Calculated properties

compound	space group	system	method	E(ε) − E(0) [meV atom⁻¹]	uniaxial stress (+ tensile, − compressive) [GPa]
Ti8Si5Ge3	Pm	+2% uniaxial strain along [010]	MACE-MPA-0 (machine-learned potential)	2.102	2.214